Calculations on Ca8Rh2Sn (C2/m) with r2SCAN meta-GGA yield a g(EF) of 0.59 per eV per atom. Calculations on CuNi(CN)4 (Cmcm, No. 63) with r2SCAN+rVV10 shifted to the HSE06 gap yield a n∞ of 1.77, a high-frequency dielectric constant of 3.13, a n(589 nm) of 1.80, a long-wavelength Δn of 0.335, a Δn at 589 nm of 0.354 and a reciprocal dispersive power of 34. With r2SCAN meta-GGA, we obtain for the rubidium cobalt iron chloride RbCoFe2Cl8 (P-1, No. 2) a Curie temperature TC of 110 K, a TMF of 193 K, a paramagnetic Curie temperature θp of -133 K and a magnon band width of 47 meV. Calculations on the strontium nitride Sr3N2 (R-3, No. 148) with r2SCAN meta-GGA yield a Pugh ratio (K/G) of 1.95, a longitudinal acoustic velocity of 4.43 km/s, a transverse elastic wave velocity vt of 2.45 km/s, an average sound velocity of 2.73 km/s, a characteristic Debye temperature Θ of 282 K and a minimum lattice thermal conductivity κ_min of 0.63 W/(m K). With r2SCAN meta-GGA, we obtain for the La-Y-Sc compound La2Y9Sc (P4/mmm, No. 123) a mean atomic volume of 33.6 Å^3/atom. With r2SCAN+U, we obtain for SrCuAtO6 (P312, No. 149) an energy above hull (E_hull) of 88 meV atom⁻¹, a mass density of 5.87 g/cm^3 and a formation energy per atom including spin-orbit coupling of -0.998 eV/atom. Calculations on C9H12ClN (P-1) with r2SCAN+rVV10 yield a me* (5° from c*) of 5.7 m_e and an electron effective mass at 4° from [1−10] of 33 m_e. With r2SCAN shifted to the HSE06 gap, we obtain for Fr3PbHg2F9 (P-3m1) a n∞ of 1.74, a high-frequency dielectric constant of 3.03, a n(589 nm) of 1.78, a long-wavelength Δn of 0.007, a Δn at 589 nm of 0.010 and a reciprocal dispersive power of 23. With r2SCAN meta-GGA, we obtain for the rhodium zinc gallium germanide Rh4Zn2GaGe (P4/mmm, No. 123) a L* (CIELAB colour) of 76, a CIELAB a* of -1, a colour coordinate b* of 0.00 and a C* of 1. With r2SCAN+rVV10, we obtain for KMnSbSe3 (P2_1/m, No. 11) a Vzz(K) of -0.65 ×10²¹ V/m², a (Vxx − Vyy)/Vzz at the K site of 0.18, a K NQCC (absolute value) of 0.941 MHz, a highest pure quadrupole resonance frequency of potassium of 0.473 MHz, a Vzz(Mn) of -0.72 ×10²¹ V/m² and a (Vxx − Vyy)/Vzz at the Mn site of 0.64. With r2SCAN meta-GGA, we obtain for the gold arsenide AuAs2 (Pa-3, No. 205) an Au 5d contribution to N(EF) in states per eV per Au atom of 0.24, an As 4s contribution to N(EF) in states per eV per As atom of 0.062 and an As 4p contribution to N(EF) in states per eV per As atom of 0.46. Calculations on the Y-Sc-Al compound YSc5Al6 (Immm, No. 71) with r2SCAN meta-GGA yield a shortest Sc–Al bond length of 2.88 Å and a shortest Y–Al bond length of 3.03 Å.